Computed values

Task: estimate the PBEsol+DMFT result for the (1 0 0) facet of Y4CoAg in C2/c, monoclinic (slab thickness = 8.1 Å).
Answer: largest long-lived d-shell local moment in the paramagnetic state 0.065 μB, highest instantaneous on-site magnetic moment of the d electrons 1.378 μB and effective mass enhancement 1.031

Q: What does PBEsol+DMFT give for Ti2CrCN2 in I4mm (remark: not the ground state)?
A: The largest long-lived d-shell local moment in the paramagnetic state is 2.404 μB and the highest instantaneous on-site magnetic moment of the d electrons is 2.807 μB.

Q: What does PBEsol+DMFT give for Sc4TiIr5 in P4/mmm, tetragonal?
A: The largest long-lived d-shell local moment in the paramagnetic state is 0.126 μB, the highest instantaneous on-site magnetic moment of the d electrons is 1.541 μB and the effective mass enhancement is 1.037.

Q: What does PBEsol+DMFT give for TiNi4P2 in P4_2/mnm, tetragonal?
A: The largest long-lived d-shell local moment in the paramagnetic state is 0.229 μB, the highest instantaneous on-site magnetic moment of the d electrons is 1.634 μB and the effective mass enhancement is 1.316.

Task: estimate the PBEsol+DMFT result for the (0 0 1) facet of Sc6Ru5Ge in Immm, orthorhombic (slab thickness = 6.7 Å).
Answer: largest long-lived d-shell local moment in the paramagnetic state 0.199 μB, highest instantaneous on-site magnetic moment of the d electrons 1.478 μB and effective mass enhancement 1.141

Task: estimate the PBEsol+DMFT result for F incorporated on the S sublattice (F_S) (6-fold site) in trivanadium tetrasulfide (V3S4) in P6_3/m, hexagonal (1 of 16 replaced).
Answer: largest long-lived d-shell local moment in the paramagnetic state 0.419 μB and highest instantaneous on-site magnetic moment of the d electrons 1.889 μB

Task: estimate the PBEsol+DMFT result for the (0 1 0) facet of TiRh6Al5 in Cmmm, orthorhombic (slab thickness = 6.3 Å).
Answer: largest long-lived d-shell local moment in the paramagnetic state 0.096 μB, highest instantaneous on-site magnetic moment of the d electrons 1.501 μB and effective mass enhancement 1.084

Q: What does PBEsol+DMFT give for Sb substituting for Cr in WMo2Cr in F-43m (1 in 8)?
A: The largest long-lived d-shell local moment in the paramagnetic state is 0.209 μB and the highest instantaneous on-site magnetic moment of the d electrons is 1.951 μB.